Calculated properties

When V2SiO4 (space group Pnma) is calculated with derived from the RPA on the spins' coupling (on r2SCAN+U's orbitals), the ΔE_RPA = E(FM) − E(lowest antiparallel order) is 64 meV per magnetic atom.

When MnNH·NH3 (space group P2_1/c) is calculated with derived from the RPA on the spins' coupling (on r2SCAN+U's orbitals), the ΔE_RPA = E(FM) − E(lowest antiparallel order) is 737 meV per magnetic atom.

When SrCu2Ni2F12 (space group Pn-3) is calculated with derived from the RPA on the spins' coupling (on r2SCAN+U's orbitals), the ΔE_RPA = E(FM) − E(lowest antiparallel order) is 173 meV per magnetic atom.

When CuOsO3 (space group C2/m) is calculated with derived from the RPA on the spins' coupling (on r2SCAN+U's orbitals), the ΔE_RPA = E(FM) − E(lowest antiparallel order) is 301 meV per magnetic atom.

We ran derived from the RPA on the spins' coupling (on r2SCAN+U's orbitals) on Li6Mn2ON2S (space group R3m) and found that its ΔE_RPA = E(FM) − E(lowest antiparallel order) is 665 meV per magnetic atom.

When Fe2O2(OH)2·H2O (space group P2_1) is calculated with derived from the RPA on the spins' coupling (on r2SCAN+U's orbitals), the ΔE_RPA = E(FM) − E(lowest antiparallel order) is 155 meV per magnetic atom.

When Hf2MoO6 (space group P-1) is calculated with derived from the RPA on the spins' coupling (on r2SCAN+U's orbitals), the ΔE_RPA = E(FM) − E(lowest antiparallel order) is 0.0 meV per magnetic atom.

When ZnFeOCl3 (space group P2_1) is calculated with derived from the RPA on the spins' coupling (on r2SCAN+U's orbitals), the ΔE_RPA = E(FM) − E(lowest antiparallel order) is 193 meV per magnetic atom.